{"compound": "CrMnAl", "space_group": "I4mm", "system": "(100) surface, 5.7 Å film", "method": "PBEsol+DMFT", "quasiparticle mass renormalisation": 1.907}
{"compound": "Y2FeAl6", "space_group": "Fm-3m", "method": "PBEsol+DMFT", "remark": "doubtful: differences from other cells or methods may come from unequal k-meshes, smearings or other settings", "quasiparticle mass renormalisation": 1.449}
{"compound": "Ba2CuAuO4", "space_group": "P4/mmm, #123", "method": "PBEsol+DMFT", "quasiparticle mass renormalisation": 1.001}